- monoclinic Al₂CuPt (P2/m): EAM (force field) (remark: doubtful: it relaxed to a cell whose proportions differ from the given one's by over 8%) arithmetic mean of the Voigt and Reuss shear moduli 48.42 GPa, E_VRH 130.6 GPa, Voigt-Reuss-Hill Poisson ratio ν_VRH 0.349, isotropic aggregate V_P 4.802 km s⁻¹, transverse acoustic velocity v_T in polycrystalline form 2.312 km s⁻¹, elastic-constant Debye temperature T_D 318.6 K
- tetragonal InCa (I4/mmm): PET-OMat-S (machine-learned potential) volume 28.7 A^3/atom
- SrSnZr2O6 (P4/mmm), at 4 GPa: SevenNet-0+D3(BJ) (machine-learned potential) volume 14.2 A^3/atom
- monoclinic LiCO₂ (P2₁/c): HSE06@PBE calculated band gap 5.09 eV
- Heusler FeCo2In (Fm-3m), +3% biaxial strain in the (001) plane: r2SCAN meta-GGA magnetic moment per atom 1.39 μB/atom
- AuSbS2 (P3m1), at 1 GPa: DFT (PBE) volume 26.3 A^3/atom
- monoclinic CrVSe₂ (C2/m), -1.2% uniaxial deformation along [010]: DFT (PBE) magnetic moment per atom 0.00 μB/atom
- monoclinic Ni₄CoSi₁₀ (C2/m), under biaxial strain of -0.5% in the (001) plane: DFT (PBEsol) volume 12.8 A^3/atom
- tetragonal GeSiS₄ (I4̄): DFT (PBEsol) (remark: without LO-TO splitting) top zone-centre optical mode 523 cm⁻¹
- SrGa2Al2 (C2/m): DFT (PBEsol) enthalpy of formation -0.33 eV per atom
- Bi₅SbSeTe₈, freestanding sheet, both in-plane lattice constants changed by +1%: HSE06@PBE ionization energy 5.57 eV
- orthorhombic Ru₂SrBaO₆ (Imm2): HSEsol magnetic moment per atom 0.40 μB/atom